DFT results

According to LAK with a full core hole on r2SCAN geometries, an O atom (neighbours Ga at 1.85 Å (which has 4 O), Zn at 1.97 Å (3 O), Zn at 2.04 Å (5 O), Zn at 2.21 Å (4 O); 2.92 Å from the defect) at an O vacancy (charge 0; the missing O was bonded to 1 Ga and 3 Zn; nearest metals Ga at 1.6 Å, Zn at 1.6 Å, Zn at 2.1 Å, Zn at 2.4 Å and Ga at 3.4 Å) in amorphous multicomponent oxide with In, Ga and Zn cations in a mole ratio of 1:3:6 (broadening = 1 eV, energy calibrated to expt. ZnO peak) (remark: not checked against measurements; a learned potential made the glass) has an O K-edge absorption cross section at the 1st of 4 peaks of 0.89 Mb, an O K-edge XANES peak height (absolute cross section, 2nd of 4 peaks) of 0.78 Mb, an O K-edge NEXAFS cross section at the 3rd of 4 maxima of 0.54 Mb and a σ_abs at the 4th of 4 O K-edge maxima of 0.43 Mb.
According to r2SCAN with a full core hole, an O atom (neighbours Ga at 1.82 Å (which has 5 O), Zn at 1.89 Å (4 O), Zn at 1.99 Å (3 O); 2.48 Å from the defect) at an O vacancy (charge 0; the missing O was bonded to 2 Ga and 2 Zn; nearest metals Zn at 1.6 Å, Ga at 1.6 Å, Zn at 2.2 Å, Ga at 2.3 Å and Ga at 3.2 Å) in gallium zinc oxide (amorphous, 5 Ga per 1 Zn) (broadening = 1 eV, energy calibrated to expt. ZnO peak) (remark: not checked against measurements; a learned potential made the glass) has an O K-edge absorption cross section at the 1st of 3 peaks of 1.16 Mb, an O K-edge XANES peak height (absolute cross section, 2nd of 3 peaks) of 0.53 Mb and an O K-edge NEXAFS cross section at the 3rd of 3 maxima of 0.41 Mb.
At the r2SCAN with a full core hole level, an O atom (neighbours Ga at 1.82 Å (which has 4 O), Ga at 1.94 Å (5 O), Ga at 1.96 Å (5 O); 2.17 Å from the defect) at an O vacancy (charge +2; the missing O was bonded to 2 In and 1 Ga; nearest metals Ga at 2.1 Å, In at 2.2 Å, In at 2.4 Å, Ga at 2.9 Å and Ga at 3.4 Å) in amorphous In-Ga oxide (In:Ga = 1:2) (1 eV broadening, energy scale calibrated to ZnO's measured peak) (remark: not checked against measurements; a learned potential made the glass) shows an O K-edge absorption cross section at the 1st of 3 peaks of 1.32 Mb, an O K-edge XANES peak height (absolute cross section, 2nd of 3 peaks) of 0.93 Mb and an O K-edge NEXAFS cross section at the 3rd of 3 maxima of 0.43 Mb.
According to LAK with a full core hole on r2SCAN geometries, an O atom (of a hydroxyl; neighbours In at 2.19 Å (which has 6 O), In at 2.20 Å (6 O), In at 2.32 Å (5 O); H at 1.005 Å; 1.01 Å from the defect) at interstitial H (charge +1; as a hydroxyl; nearest metals Ga at 2.6 Å, Zn at 2.6 Å, In at 2.7 Å, In at 2.7 Å and In at 2.7 Å) in amorphous multicomponent oxide with In, Ga and Zn cations in a mole ratio of 2:3:1 (broadening = 1 eV, energy calibrated to expt. ZnO peak) (remark: not checked against measurements; a learned potential made the glass; the structure isn't a minimum in HSE06; includes a lasting rearrangement of the glass) has an O K-edge absorption cross section at the 1st of 3 peaks of 0.64 Mb, an O K-edge XANES peak height (absolute cross section, 2nd of 3 peaks) of 1.45 Mb and an O K-edge NEXAFS cross section at the 3rd of 3 maxima of 0.36 Mb.
At the LAK with a full core hole on r2SCAN geometries level, an O atom (of a hydroxyl; neighbours Zn at 2.01 Å (which has 4 O), In at 2.17 Å (5 O); H at 0.968 Å; 0.97 Å from the defect) at interstitial H (charge +1; as a hydroxyl; nearest metals Zn at 2.4 Å, In at 2.7 Å, In at 2.8 Å, In at 3.0 Å and In at 3.5 Å) in indium zinc oxide (amorphous, 5 In per 1 Zn) (broadening = 1 eV, energy calibrated to expt. ZnO peak) (remark: not checked against measurements; a learned potential made the glass) shows an O K-edge absorption cross section at the 1st of 2 peaks of 1.36 Mb and an O K-edge XANES peak height (absolute cross section, 2nd of 2 peaks) of 0.43 Mb.
According to r2SCAN with a full core hole, an O atom (neighbours Ga at 1.84 Å (which has 4 O), Ga at 1.88 Å (4 O), Ga at 1.98 Å (5 O), In at 2.53 Å (6 O); 2.4 Å from the defect) at an O vacancy (charge +2; the missing O was bonded to 1 In, 2 Ga and 1 Zn; nearest metals In at 2.1 Å, Zn at 2.3 Å, Ga at 2.4 Å, Ga at 2.4 Å and In at 2.8 Å) in amorphous In-Ga-Zn oxide (In:Ga:Zn = 1:3:2) (1 eV broadening, energy scale calibrated to ZnO's measured peak) (remark: not checked against measurements; a learned potential made the glass) has an O K-edge absorption cross section at the 1st of 3 peaks of 1.39 Mb, an O K-edge XANES peak height (absolute cross section, 2nd of 3 peaks) of 1.02 Mb and an O K-edge NEXAFS cross section at the 3rd of 3 maxima of 0.67 Mb.
According to LAK with a full core hole on r2SCAN geometries, an O atom (neighbours Ga at 1.78 Å (which has 4 O), Zn at 1.91 Å (5 O), Zn at 2.02 Å (5 O)) in amorphous multicomponent oxide with In, Ga and Zn cations in a mole ratio of 1:4:1 (defect-free, melt-quenched sample 5, broadened by 1 eV, energy scale aligned to the experimental peak of ZnO) (remark: not checked against measurements; a learned potential made the glass) has an O K-edge absorption cross section at the 1st of 3 peaks of 1.22 Mb, an O K-edge XANES peak height (absolute cross section, 2nd of 3 peaks) of 0.53 Mb and an O K-edge NEXAFS cross section at the 3rd of 3 maxima of 0.47 Mb.
At the LAK with a full core hole on r2SCAN geometries level, an O atom (neighbours Ga at 1.92 Å (which has 3 O), In at 2.15 Å (5 O), In at 2.23 Å (6 O), In at 2.39 Å (6 O); 3.2 Å from the defect) at an O vacancy (charge 0; the missing O was bonded to 1 In, 1 Ga and 1 Zn; nearest metals Ga at 1.5 Å, In at 1.9 Å, Zn at 2.5 Å, Ga at 3.4 Å and Zn at 3.5 Å) in amorphous In-Ga-Zn oxide (In:Ga:Zn = 2:1:1) (1 eV broadening, energy scale calibrated to ZnO's measured peak) (remark: not checked against measurements; a learned potential made the glass) shows an O K-edge absorption cross section at the 1st of 3 peaks of 0.81 Mb, an O K-edge XANES peak height (absolute cross section, 2nd of 3 peaks) of 1.07 Mb and an O K-edge NEXAFS cross section at the 3rd of 3 maxima of 0.34 Mb.
At the r2SCAN with a full core hole level, an O atom (neighbours In at 2.05 Å (which has 5 O), Zn at 2.05 Å (4 O), Zn at 2.06 Å (4 O), In at 2.16 Å (5 O); 2.5 Å from the defect) at an O vacancy (charge +2; the missing O was bonded to 2 In and 2 Zn; nearest metals In at 2.3 Å, In at 2.5 Å, Zn at 2.5 Å, Zn at 2.7 Å and Zn at 2.8 Å) in amorphous multicomponent oxide with In, Ga and Zn cations in a mole ratio of 5:1:3 (broadening = 1 eV, energy calibrated to expt. ZnO peak) (remark: not checked against measurements; a learned potential made the glass; includes a lasting rearrangement of the glass) shows an O K-edge absorption cross section at the 1st of 3 peaks of 1.01 Mb, an O K-edge XANES peak height (absolute cross section, 2nd of 3 peaks) of 1.10 Mb and an O K-edge NEXAFS cross section at the 3rd of 3 maxima of 0.65 Mb.
At the r2SCAN with half a core hole level, an O atom (neighbours Ga at 1.81 Å (which has 4 O), Ga at 1.86 Å (4 O), Ga at 2.11 Å (5 O)) in indium gallium oxide (amorphous, 1 In per 5 Ga) (defect-free, melt-quenched sample 6, broadened by 1 eV, energy scale aligned to the experimental peak of ZnO) (remark: not checked against measurements; a learned potential made the glass) shows an O K-edge absorption cross section at the 1st of 3 peaks of 1.15 Mb, an O K-edge XANES peak height (absolute cross section, 2nd of 3 peaks) of 1.06 Mb and an O K-edge NEXAFS cross section at the 3rd of 3 maxima of 0.55 Mb.
According to r2SCAN with a full core hole, an O atom (neighbours Zn at 1.91 Å (which has 4 O), Zn at 2.01 Å (5 O), Zn at 2.06 Å (4 O), In at 2.12 Å (6 O)) in amorphous In-Zn oxide (In:Zn = 1:2) (defect-free, quenched sample 7, 1 eV broadening, energy scale calibrated to ZnO's measured peak) (remark: not checked against measurements; a learned potential made the glass) has an O K-edge absorption cross section at the 1st of 3 peaks of 0.86 Mb, an O K-edge XANES peak height (absolute cross section, 2nd of 3 peaks) of 0.87 Mb and an O K-edge NEXAFS cross section at the 3rd of 3 maxima of 0.43 Mb.
At the r2SCAN with a full core hole level, an O atom (neighbours Ga at 1.90 Å (which has 4 O), In at 2.12 Å (6 O), In at 2.17 Å (6 O), In at 2.26 Å (6 O)) in indium gallium oxide (amorphous, 2 In per 1 Ga) (defect-free, melt-quenched sample 6, broadened by 1 eV, energy scale aligned to the experimental peak of ZnO) (remark: not checked against measurements; a learned potential made the glass) shows an O K-edge absorption cross section at the 1st of 3 peaks of 1.28 Mb, an O K-edge XANES peak height (absolute cross section, 2nd of 3 peaks) of 1.10 Mb and an O K-edge NEXAFS cross section at the 3rd of 3 maxima of 0.38 Mb.